* TaFePt6 [P4/mmm]: r²SCAN enthalpy of formation -0.55 eV per atom